CaFe₂O(BO₃)₂ [R32] was studied in HSE06, where its calculated band gap equals 4.49 eV.
Within r2SCAN+rVV10, Ge2SiAs3 [C2/m] is found to have a field gradient Vzz (Si) of -2.48 ×10²¹ V/m² and a field gradient's asymmetry (Si) of 0.02.